First-principles data

According to r2SCAN+rVV10, monoclinic AgBr₂Cl₆ (C2/c, No. 15) has a Cl–Cl nearest-neighbor distance of 2.06 Å, a minimum bromine–chlorine bond distance d_min of 2.38 Å and a minimum silver–chlorine bond distance d_min of 2.46 Å.

According to DFT-r2SCAN, KHgF6 (P-1) has a minimum mercury–fluorine bond distance d_min of 1.93 Å and a minimum potassium–fluorine bond distance d_min of 2.72 Å.

At the DFT-r2SCAN level, rhombohedral magnesium rhodium iridium oxide Mg₂RhIrO₆ (R3, No. 146) shows a minimum iridium–oxygen bond distance d_min of 1.98 Å, a minimum magnesium–oxygen bond distance d_min of 1.99 Å and a minimum rhodium–oxygen bond distance d_min of 2.02 Å.

According to r2SCAN+rVV10, tetragonal Cu₂Cr₂As₃O (P4/nmm, No. 129) has a minimum chromium–oxygen bond distance d_min of 1.97 Å, a minimum copper–arsenic bond distance d_min of 2.39 Å, a minimum chromium–arsenic bond distance d_min of 2.46 Å and an As–As nearest-neighbor distance of 2.71 Å.

At the DFT-r2SCAN level, Y2PdSi2 (P4/mbm) shows a Si–Si nearest-neighbor distance of 2.49 Å, a minimum palladium–silicon bond distance d_min of 2.59 Å and a minimum yttrium–silicon bond distance d_min of 2.88 Å.

According to DFT-r2SCAN, CeGaSbO6 (P-31c) has a minimum gallium–oxygen bond distance d_min of 1.98 Å, a minimum antimony–oxygen bond distance d_min of 1.98 Å and a minimum cerium–oxygen bond distance d_min of 2.29 Å.

According to DFT-r2SCAN, orthorhombic intermetallic La₂Pd₄In₅ (Fmmm, No. 69) has a minimum palladium–indium bond distance d_min of 2.70 Å and a minimum lanthanum–palladium bond distance d_min of 3.30 Å.

At the DFT-r2SCAN level, Ba2Zn3In4Ge (P-4m2) shows a minimum zinc–indium bond distance d_min of 2.71 Å, a minimum indium–germanium bond distance d_min of 2.80 Å and a minimum barium–indium bond distance d_min of 3.59 Å.

At the DFT-r2SCAN level, SrPdSi3 (I4mm) shows a minimum palladium–silicon bond distance d_min of 2.44 Å and a minimum strontium–silicon bond distance d_min of 3.23 Å.

According to DFT-r2SCAN, orthorhombic intermetallic CaPtGa₄ (Cmcm, No. 63) has a minimum platinum–gallium bond distance d_min of 2.47 Å, a Ga–Ga nearest-neighbor distance of 2.70 Å and a minimum calcium–gallium bond distance d_min of 2.90 Å.

According to DFT-r2SCAN, hexagonal intermetallic Zr₅CoPb₃ (P6₃/mcm, No. 193) has a minimum zirconium–cobalt bond distance d_min of 2.61 Å, a Zr–Zr nearest-neighbor distance of 2.95 Å and a minimum zirconium–lead bond distance d_min of 3.03 Å.

At the r2SCAN+U+rVV10 level, cubic cesium mercury manganese chloride Cs₂HgMnCl₆ (Fm3̄m, No. 225) shows a minimum manganese–chlorine bond distance d_min of 2.52 Å, a minimum mercury–chlorine bond distance d_min of 2.66 Å and a minimum cesium–chlorine bond distance d_min of 3.66 Å.